First-principles data

Within DFT (PBE), Mn9 Sm1 Sn4 (I4/mcm) is found to have an atomic volume of 16.6 A^3/atom.
Within DFT (PBE), Mg3FePt2 (Fd-3m) is found to have an a-axis lattice constant of 11.84 angstrom.